First-principles data

When NaNbF6 [R-3] is calculated with r²SCAN, the hole self-trapping energy is 2.24 eV and the depth of the self-trapped hole's level is 5.01 eV.
We ran r²SCAN on Sr2(PO4)I [P21/c] and found that its hole self-trapping energy is 0.61 eV and its depth of the self-trapped hole's level is 1.87 eV.
We ran r²SCAN on the magnesium titanium fluoride MgTiF6 [R-3, rhombohedral] and found that its hole self-trapping energy is 1.78 eV and its depth of the self-trapped hole's level is 4.17 eV.
We ran r²SCAN on Li2(OH)I [Pnma, orthorhombic] and found that its hole self-trapping energy is 0.71 eV and its depth of the self-trapped hole's level is 2.16 eV.
We ran r²SCAN on Li4Mg3O5 [R-3m] and found that its hole self-trapping energy is 0.49 eV and its depth of the self-trapped hole's level is 1.38 eV.
We ran r²SCAN+rVV10 on the strontium zinc beryllium fluoride Sr2ZnBeF8 [I-4, tetragonal] and found that its hole self-trapping energy is 1.62 eV and its depth of the self-trapped hole's level is 4.80 eV.
We ran r²SCAN on PbMgZrF8 [C2/c] and found that its hole self-trapping energy is 1.77 eV and its depth of the self-trapped hole's level is 4.43 eV.
We ran r²SCAN+rVV10 on the cesium iodide CsI [Fm-3m, cubic] and found that its hole self-trapping energy is 0.67 eV and its depth of the self-trapped hole's level is 2.24 eV.